{"compound": "orthorhombic V5Ir", "space_group": "No. 65", "system": "(0 1 0) surface, 12.5 Å thick", "method": "DFT-PBEsol", "work function Φ [eV]": 4.8}